DFT results

Q: What does DFT-PBEsol give for the (10-10) surface of CrRu3 (P63/mmc) (11.5 Å film)?
A: The work function is 4.88 eV.